First-principles data

Within SevenNet-0 (machine-learned potential), CSn in P6₃mc, no. 186 (+0.8% uniaxial strain along [11-20]) is found to have a strain energy E_s of 0.660 meV/atom and a uniaxial normal stress (compression negative) of 1.604 GPa.
Within DFT (r2SCAN), LaIrAs in I41md (-1.5% uniaxial strain along [100]) is found to have a strain energy E_s of 1.149 meV/atom and a uniaxial normal stress (compression negative) of -1.202 GPa.
Within DFT (PBEsol), F₆PtSr in Fm3̄m, no. 225 (+3% biaxial strain in the (001) plane) is found to have a strain energy E_s of 13.02 meV/atom and a mean biaxial stress (tension positive) of 3.274 GPa.
Within PET-OMat-S (machine-learned potential), OPrSe₂V in C2/m, no. 12 (-1.5% biaxial strain in the (001) plane) is found to have a strain energy E_s of 4.730 meV/atom and a mean biaxial stress (tension positive) of -2.632 GPa.
Within DFT (PBEsol), Hf4TeSe3 in C2 (+1.6% biaxial strain in the (010) plane) is found to have a strain energy E_s of 7.079 meV/atom and a mean biaxial stress (tension positive) of 3.606 GPa.
CrTi₂ in I4/mmm, no. 139 (+1.5% biaxial strain in the (001) plane) was studied in MACE-MPA-0 (machine-learned potential), where its strain energy E_s equals 3.934 meV/atom and its mean biaxial stress (tension positive) equals 2.757 GPa.
PbGe3Si14C2 in Pm (+2% biaxial strain in the (100) plane) was studied in PET-MAD-S 1.6 (machine-learned potential), where its strain energy E_s equals 9.349 meV/atom and its mean biaxial stress (tension positive) equals 3.642 GPa.
Within DFT (PBEsol), In7GaP2As6 in Pmm2 (+2% biaxial strain in the (001) plane) is found to have a strain energy E_s of 4.678 meV/atom and a mean biaxial stress (tension positive) of 1.425 GPa.
Within GFN1-xTB (tight binding), BP in P6₃/mmc, no. 194 (+1.5% biaxial strain in the (0001) plane, other dimensions held) is found to have a strain energy E_s of 12.10 meV/atom and a mean biaxial stress (tension positive) of 7.286 GPa.
Within DFT-LDA, Cl₂H₅N in Imm2, no. 44 (+3.6% shear strain between [010] and [001]) is found to have a strain energy E_s of 0.122 meV/atom and a σ_shear of 0.090 GPa.
Within PET-OMat-S+D3(BJ) (machine-learned potential), Na₅NpO₆ in C2/m, no. 12 (+2.25% biaxial strain in the (100) plane, other dimensions held) is found to have a strain energy E_s of 5.524 meV/atom and a mean biaxial stress (tension positive) of 2.949 GPa.
Pd₆Se in R3̄m, no. 166 (-2% uniaxial strain along [1-100]) was studied in PET-OMat-S (machine-learned potential), where its strain energy E_s equals 0.501 meV/atom and its uniaxial normal stress (compression negative) equals -0.648 GPa.